DFT results

rhombohedral TiCu4As2P2 in No. 166; r2SCAN+rVV10; V/N: 16 A^3/atom
trigonal Fe2RuO5 in No. 165; r2SCAN+U; V/N: 10 A^3/atom